Calculated properties

When Pb₂CuTeO₆ (space group I4/m) is calculated with PBEsol, the largest local spin magnetic moment μ_spin is 0.586 μ_B.